Formula & Space group & Method & Remark & Formation energy [eV/atom] \\
\hline
ZnPb2O2BrCl & Cm & r2SCAN meta-GGA & doubtful: it includes the strain energy of another functional's geometry & -1.40 \\